First-principles data

We ran binary-encounter-Bethe (BEB) theory on G0W0 levels//ωB97X-D3(BJ) on gaseous InH2Me (name: dihydrido(methyl)indium) (remark: not checked against measurements) and found that its σ_ion (total, electron impact, 70 eV) is 8.66 Å², its σ_ion (total, electron impact, 100 eV) is 8.39 Å², its σ_ion (total, electron impact, 200 eV) is 6.74 Å², its σ_ion (total, electron impact, 500 eV) is 4.07 Å² and its σ_ion (total, electron impact, 1000 eV) is 2.51 Å². We ran RPBE on rescaled rev-vdW-DF2 geometries on a layer of N atoms adsorbed on the (0001) surface of Ti5Si3 terminated by Si and Ti (nitrogen coverage 4.2 nm⁻²) (remark: the same calculation in rev-vdW-DF2 missed its lab check on pure metals; metastable, as a structure with one of the layer's atoms under the surface lies lower) and found that its integral adsorption energy per N atom relative to gaseous NH3 − 3/2 H2, negative if exothermic is -0.46 eV. When the band of the symmetric N-C stretch of CH3 bonded to N (mixed with the Si-O stretch of O bonded to two Hf and Si; the higher in wavenumber of 2 such; one mode per cell) at the reacting site after the step SiMe2(NMe2)2 → SiMe2(NMe2)* + NMe2* on bare monoclinic HfO2(-111) (1.3 nm² cell) is calculated with r2SCAN+rVV10 (remark: the product may have lower forms), the mean length of the bonds involved in the stretch is 1.449 Å, the Cartesian interatomic force constant along the bond is 19.7 eV/Å² and the portion of the band attributable to the stated motion is 58 %. When niobium interstitial embedded in the layer of an unsupported 2H-MoS2 monolayer is calculated with r2SCAN+rVV10, the equilibrium charge state at midgap is 0.00 e. When a Zn atom (bonded to 5 O; 3.62 Å from the defect) at an O vacancy holding two H (charge +2; as one H on metal and a hydroxyl; the missing O was bonded to 2 Ga and 2 Zn; nearest metals Zn at 1.5 Å, Ga at 1.9 Å, Zn at 2.2 Å, Ga at 2.3 Å and Ga at 3.3 Å) in amorphous In-Ga-Zn oxide (In:Ga:Zn = 1:3:2) is calculated with DFT-r2SCAN (remark: such values missed their lab check; a learned potential made the glass), the ⁶⁷Zn quadrupolar coupling constant C_Q is -13.1 MHz and the quadrupole asymmetry parameter η is 0.88. We ran optB88-vdW//rev-vdW-DF2 on CO adsorbed on Al/Ni-terminated NiAl(110) precovered with 4.3 Al(CH3) per nm² (0.94 nm² cell) (remark: the same calculation in rev-vdW-DF2 missed its lab check on clean surfaces) and found that its binding energy to the surface (negative if bound) is -1.31 eV and its adsorption energy penalty vs. the clean surface (positive = weaker binding) is -0.08 eV. We ran HISS + transition-state theory with r2SCAN prefactors on an O vacancy in amorphous In-Ga-Zn oxide (In:Ga:Zn = 3:1:1) (mean over samples) (remark: a learned potential made the glass; not checked against measurements) and found that its base-10 logarithm of the defect diffusivity in cm²/s at 100 °C in the +2 charge state is -21.9 and its base-10 logarithm of the defect diffusivity in cm²/s at 200 °C in the +2 charge state is -17.4. We ran rev-vdW-DF2 on gaseous Zr2(C12H22N2Si2)2(NMe2)4 (from the crystal with space group C2/c, 2 formula units per primitive cell) and found that its dipole moment μ is 0.00 D, its mean distance between bonded zirconium and nitrogen atoms is 2.182 Å, its mean distance between bonded zirconium and carbon atoms is 2.701 Å and its mean Zr···Zr distance of bridged pairs is 3.600 Å. When [GeF(H2O)2]+ in water (trigonal pyramid, spin singlet) is calculated with B3LYP-D4/C-PCM with no outer waters, the Ge–F bond length is 1.813 Å and the length of the Ge–O(aqua) bond is 2.093 Å. We ran B2GP-PLYP-D3(BJ)//ωB97X-D3(BJ) on the gas-phase dissociative electron attachment e⁻ + BMe2(CH2SiMe3) → BMe2 + CH2SiMe3⁻ (remark: not checked against measurements) and found that its thermochemical threshold at 0 K is 3.64 eV. When Bi_Si-F_i in elemental silicon (total magnetic moment 0 μB for q = +2 and 1 μB for q = +1) is calculated with DFT-HSE06 (remark: one charge is never the lowest (negative U); the pair isn't bound at some charges; such barriers missed their lab check, and real ones can be far lower), the classical barrier for hole capture at charge state +1 (configuration-coordinate diagram) is 0.25 eV. We ran RPBE//rev-vdW-DF2 on the process that consumes MoBr4(g) and 6 SiH2I2(g) to deposit MoSi2(s) and evolve SiBr4(g), 3 SiI4(g) and 6 H2(g) (remark: this method missed its lab check, putting depositions too far uphill) and found that its reaction energy (electronic) is -2.60 eV, its free energy of reaction, ΔG_r, at 200 °C and a partial pressure of 1 bar for each gas is -3.43 eV, its free energy of reaction, ΔG_r, at 300 °C and a partial pressure of 1 bar for each gas is -3.56 eV and its free energy of reaction, ΔG_r, at 400 °C and a partial pressure of 1 bar for each gas is -3.71 eV. When Rh(Me-amd)(CO) + SiH2Cl2 → RhH(Me-amd)(SiHCl2)(CO) (oxidative addition, gas phase) (Me-amd: N,N'-dimethylacetamidinate) is calculated with PBE0-D3(BJ)//ωB97X-D3(BJ) (remark: the same calculation in ωB97M-V missed its lab check on transition metals' reaction enthalpies), the reaction enthalpy ΔH_r (298 K) is -189.0 kJ mol⁻¹. When v_O-v_O in θ-aluminum(III) oxide (charge +1, spin 1/2, on the O site with 3 Al at a mean 1.83 Å and the O site with 3 Al at a mean 1.79 Å, about C1 symmetry, nucleus: O with 3 Al at 1.76 to 1.84 Å, 3.47 Å from the atom with the most spin) is calculated with r2SCAN on HSE06 geometries (remark: this charge is never the stable one; in a test radical the isotropic part was over 25% off the all-electron value), the isotropic hyperfine interaction with the oxygen-17 nucleus is -17.0 MHz and the ¹⁷O dipolar hyperfine coupling T (A∥ = a_iso + 2T) is -2.88 MHz. When the reaction IrCp(CO)2* + O* → Ir(cyclo[CCHCHCHCH])(CO)2* + OH* on Ir(111) precovered with 7.4 O per nm² (1.61 nm² cell) is calculated with optB88-vdW//rev-vdW-DF2 (remark: the same calculation in rev-vdW-DF2 missed its lab check on clean surfaces' barriers; it binds differently on the clean surface; the clean surface's cell may differ in width), the E_TS(covered) − E_TS(clean), both relative to the gas phase is 2.45 eV. When a Sn_S center in stibnite (diantimony trisulfide) (Wyckoff position 4c, coordinated by 3 Sb at an average distance of 2.75 Å) is calculated with DD-RSH-CAM, the (4+/2+) charge transition level above the VBM is 0.87 eV, the (4+/2+) charge transition level below the CBM is 0.95 eV, the (2+/0) charge transition level above the VBM is 0.87 eV, the (2+/0) charge transition level below the CBM is 0.95 eV, the (0/2-) charge transition level above the VBM is 1.42 eV and the (0/2-) charge transition level below the CBM is 0.39 eV. We ran ωB97X-D3(BJ) on the gas-phase ligand-exchange TS for SiBr3CH3 + Al(CH3)3 → SiBr2(CH3)2 + Al(CH3)2Br (singlet pathway) and found that its breaking silicon–bromine bond distance is 2.35 Å, its Mayer bond order for the Si-Br bond being cleaved is 0.82, its breaking aluminum–carbon bond distance is 2.09 Å, its Mayer bond order for the Al-C bond being cleaved is 0.59, its Si···C separation in the nascent bond is 2.24 Å and its Mayer bond order (MBO) of the Si–C bond being formed is 0.61. When a Zn atom (bonded to 4 O; 3.22 Å from the defect) at an O vacancy holding one H (charge -1; as H on metal; the missing O was bonded to 2 In and 2 Zn; nearest metals Zn at 1.5 Å, In at 1.7 Å, Zn at 2.1 Å, In at 2.5 Å and In at 3.5 Å) in amorphous indium gallium zinc oxide with an atomic ratio of In:Ga:Zn = 2:1:3 is calculated with HSE06 on r2SCAN geometries (remark: such values missed their lab check; a learned potential made the glass; it may ionize in a larger cell; metals trap two of the electrons, and in HSE06 such forms are almost never as stable as charge +1), the ⁶⁷Zn quadrupolar coupling constant C_Q is 25.5 MHz. We ran PBEsol on HSE06 geometries on a Hg_Zr center in m-zirconium(IV) oxide (charge -1, spin 1/2, about C1 symmetry, nucleus: O with 3 Zr at 2.05 to 2.16 Å, 2.68 Å from the atom with the most spin) (remark: this charge is never the stable one) and found that its isotropic hyperfine interaction with the oxygen-17 nucleus is -2.35 MHz, its ¹⁷O dipolar hyperfine coupling T (A∥ = a_iso + 2T) is -4.76 MHz, its oxygen-17 quadrupole coupling constant (QCC) is -0.35 MHz and its Voronoi spin population of the atom is 0.030 electrons. We ran PBE0-D3(BJ)/SMD//B3LYP-D4 on the aqueous cleavage of the Hf-O bond of Hf(OH)3-OHf(OH)3 (a cluster model of HfO2) by H3PO4 (4 further explicit waters, etchant at 1 mol/L, a path on which the metal first binds the new group) (remark: this method missed its lab check; in ωB97M-V/SMD it lies below a neighboring minimum, so is no barrier from that side; includes the metal's uptake of water; the metal may hold too few waters; forms with a further bridge, which can be much lower, were left out) and found that its G(TS2) − G(separated reactants) for H transfer at 25 °C is -110.7 kJ mol⁻¹. We ran HISS on a Ga dangling bond (backed by two As and one O) with added SH near the interface of Al2O3 on cation-terminated In0.5Ga0.5As(001) (0.3 Å into the In0.5Ga0.5As from interface 2, the lower cation-terminated (001) face of In0.5Ga0.5As against Al2O3) (remark: one site in one model; the site was built around H, so may be tight; a lower structure may be missing; the passivant also bonds to other atoms; not checked against measurements) and found that its binding energy (positive if bound) relative to a free SH radical, charge 0 before and after is 3.05 eV, its energy released on binding a free SH radical, E_F at the VBM of In0.5Ga0.5As is 1.66 eV, its E_b (>0 bound, free SH radical reference) at midgap E_F of In0.5Ga0.5As is 2.08 eV and its binding energy of SH (positive for bound) referenced to the free SH radical, E_F at the conduction-band minimum of In0.5Ga0.5As is 2.50 eV. When F at a vacancy trap on the C sublattice of hexagonal Ti2AlC (P63/mmc, #194) (vacancy creation plus F insertion beside 6 Ti, HF dissociating to supply F and give off H2, removed C at the pure element's chemical potential) is calculated with r2SCAN+rVV10 on rescaled r2SCAN geometries (remark: not checked against measurements), the E_sol (no ZPE) is 1.45 eV and the solution energy including r2SCAN zero-point energy is 1.39 eV. We ran r2SCAN ΔSCF on r2SCAN+rVV10 geometries on an O atom (in C6H15O6Si; bonded to C and O) of the adsorbed product of the step O-Si(OEt)3* + O3 → O-Si(OEt)2(OCHMe-OOOH)* (earlier: Si(OEt)4 binds at O-H and loses OEt as EtOH) on silanol-terminated SiO2 (α-cristobalite, (101) face) with 4.9 single ≡Si–OH sites per nm² (surface coverage 0.61 nm⁻²) (remark: not checked against measurements; the product may have lower forms) and found that its O 1s binding energy shift relative to O bonded to O in gas-phase O3 is -2.25 eV, its initial-state part of the O 1s XPS chemical shift relative to oxygen bonded to one neighboring oxygen in O3 vapor is -0.62 eV and its ΔBE_final-state(O 1s) relative to O bonded to O in O3(g) is -1.63 eV. We ran HSE06 + transition-state theory with a kT/h prefactor on a Si dangling bond (backed by two Si and one Ge, a centre of the Pb family) near the interface of SiO2 on strained Si0.5Ge0.5(001), lattice-matched in-plane to Si (0.9 Å into the Si0.5Ge0.5 from interface 1, total charge 0, reaction: Si-H → bare Si + H in a nearby bond) (remark: one path at one site in one model; more than one step, with one saddle converged; the products have a lower arrangement; this method missed its lab check) and found that its base-10 logarithm of the reverse rate constant (s⁻¹) including zero-point energy at 125 °C is 6.1 and its base-10 logarithm of the reverse rate constant (s⁻¹) including zero-point energy at 400 °C is 9.1.